First-principles data

* ZrSeTe, sheet: GGA-PBE (remark: doubtful: differences from other cells or methods may come from unequal k-meshes, smearings or other settings) mean in-plane Young's modulus of the sheet 45.61 N/m
* rhombohedral Hf4TiC2N3 (space group R3m, No. 160), uniaxially strained by +0.75% along [0001]: PET-MAD-S 1.6 (machine-learned potential) volume 11.6 Å³ per atom